## H2O2-mediated Si–O bond scission in the SiO2 model cluster SiF3-OSi(OH)3 in water without cleavage of the etchant's O–O bond, associative attack at 1 molar etchant, with 3 more water molecules included explicitly
LC-ωPBE-D3(BJ)/SMD//B3LYP-D4 results
remark: this method missed its lab check
Int3 adduct free energy vs. free reactants (25 °C): 41.9 kJ/mol
TS4 free energy referenced to the infinitely separated reactants (Si–O bond rupture and H transfer, 25 °C): 59.0 kJ/mol
Gibbs free energy change from the separated reactants to the product complex at 25 °C: 49.9 kJ/mol

## Si–O bond cleavage of Si(OH)3–OSi(CH3)3 by HF together with H3O⁺ in aqueous solution (cluster model of a silylated oxide or low-k dielectric film), explicit solvation by 3 extra waters, 1 molar etchant in preassociated form, associative channel
ωB97M-V/SMD//B3LYP-D4 results
remark: this method missed its lab check
Int3 adduct free energy vs. free reactants (25 °C): 29.3 kJ/mol
relative Gibbs energy of TS4 (Si-O bond breaking, 25 °C, separated reactants set to zero): 34.0 kJ/mol
Gibbs free energy change from the separated reactants to the product complex at 25 °C: 13.2 kJ/mol

## aluminum–oxygen bond rupture by H2O2 in water, with the oxygen–oxygen bond preserved, for the Al(OH)2(H2O)–OSi(OH)3 cluster representing aluminum silicate, 3 additional explicit waters, etchant concentration 1 mol/L, via initial coordination of the entering group to the metal
r²SCAN-D4/SMD//B3LYP-D4 results
remark: this method missed its lab check; includes the metal's uptake of water; the metal may hold too few waters; forms with a further bridge, which can be much lower, were left out
ΔG(separated reactants → Int3, 25 °C) with the bond unbroken and a new metal-bound group other than H₂O: 12.8 kJ/mol
relative Gibbs energy of TS4 (Al-O bond breaking, 25 °C, separated reactants set to zero): 30.7 kJ/mol

## the aqueous cleavage of the Si-N bond of SiF3-NHSiH3 (a cluster model of silicon nitride) by HF2⁻ with NH4⁺, 3 further explicit waters, etchant at 1 mol/L, its parts already together, associative path
LC-ωPBE-D3(BJ)/SMD//B3LYP-D4 results
remark: this method missed its lab check
Int3 adduct free energy vs. free reactants (25 °C): -54.7 kJ/mol
Gibbs free energy of the fourth transition state (2 H transfers) relative to the separated reactants at 25 °C: -42.8 kJ/mol

## Si–O bond cleavage in water of the SiON model cluster Si(NH2)3–OSiH3 by HF2⁻ accompanied by NH4⁺, explicit solvation by 3 extra waters, 1 molar etchant in preassociated form, associative channel
LC-ωPBE-D3(BJ)/SMD//B3LYP-D4 results
remark: this method missed its lab check
Int3 adduct free energy vs. free reactants (25 °C): -44.4 kJ/mol
TS4 free energy referenced to the infinitely separated reactants (Si–O bond rupture and H transfer, 25 °C): 12.2 kJ/mol
Gibbs free energy change from the separated reactants to the product complex at 25 °C: -30.4 kJ/mol